Computed values

LC-ωPBE-D3(BJ)/SMD//B3LYP-D4 run on the aqueous cleavage of the Al-N bond of Al(OH)2(H2O)-NHAl(OH)2(H2O) (a cluster model of AlN) by HBr, 3 further explicit waters, etchant at 1 mol/L, its parts already together, an alternative to the lowest path found, a path on which the metal first binds the new group (remark: this method missed its lab check; the metal has fewer neighbors than in many solids, so may react far more easily than its film; the metal may hold too few waters; ωB97M-V's barriers on metals are below measured ones; forms with a further bridge, which can be much lower, were left out) finished: Gibbs free energy of activation ΔG‡ at 25 °C for the greatest climb from the reactants or any previously reached minimum = 77.4 kJ/mol
r2SCAN run on rhodium silicide (Pnma, #62), hydrogen trapped by the rhodium vacancy, H coordinated by 1 Rh and 1 Si, vacancy formation energy included, H referenced to H2 gas and removed Rh to elemental Rh (remark: not checked against measurements) finished: energy of solution ΔE_sol (ZPE not included) = 3.10 eV, ZPE-corrected solution energy = 3.16 eV
ωB97X-D3(BJ) run on gaseous Pt(CH3CH(CH3)O)(MeCp)(CH3)2 finished: magnitude of the dipole moment = 3.91 D
LAK on r²SCAN geometries run on a-In-Zn-O (cation ratio In:Zn = 1:5), In atom (neighbours O at 2.11, 2.13, 2.19 and 2.19 Å; nearest metal Zn at 3.05 Å; 1.94 Å from the defect) with the most spin in its sphere at an O vacancy (charge +1; the missing O was bonded to 3 In; nearest metals In at 1.9 Å, In at 2.2 Å, In at 2.9 Å, Zn at 3.1 Å and Zn at 3.2 Å) (remark: a learned potential made the glass; it may ionize in a larger cell; this form is never the stable one in HSE06) finished: s contribution to the local spin moment in the PAW sphere = 0.063 electrons, p contribution to the atom's net spin in its projector augmented-wave (PAW) sphere = 0.048 electrons, d spin density integrated over the atom's PAW sphere = 0.010 electrons